Simulation summary

compound; case; functional; remark; quadrupole coupling C_Q of ⁷¹Ga [MHz]
amorphous InGaZnO4 of low density (4.75 g/cm³); Ga atom (bonded to 4 O at 1.80 to 1.90 Å), defect-free, quenched sample 2; r2SCAN with semicore states; "such values missed their lab check; a learned potential made the glass"; 22.0